HSE06 gives HfVSi<sub>2</sub>O<sub>7</sub> (C2) (at p = 4.5 GPa) a min. optical phonon freq. at Γ (imag. as negative) of 137.7 cm⁻¹.
PBEsol predicts that thortveitite-type Ca<sub>2</sub>As<sub>2</sub>O<sub>7</sub> has a min. optical phonon freq. at Γ (imag. as negative) of -79.01 cm⁻¹, an orientationally averaged electronic relative permittivity ε<sub>r</sub>,∞ of 3.125 and a directionally averaged long-wavelength refractive index of 1.768.
PET-OMAD-S (machine-learned potential) gives Ga<sub>2</sub>AlP<sub>2</sub>As (Imm2) a min. optical phonon freq. at Γ (imag. as negative) of 88.86 cm⁻¹, a lattice thermal conductivity at 300 K, averaged over x, y and z of 32.03 W m⁻¹ K⁻¹ and a lattice thermal conductivity (κ<sub>xx</sub> + κ<sub>yy</sub> + κ<sub>zz</sub>)/3 at 300 K with one isotope per element of 32.72 W m⁻¹ K⁻¹.
r2SCAN predicts that AlNO<sub>4</sub> (P2<sub>1</sub>) has a min. optical phonon freq. at Γ (imag. as negative) of 69.06 cm⁻¹.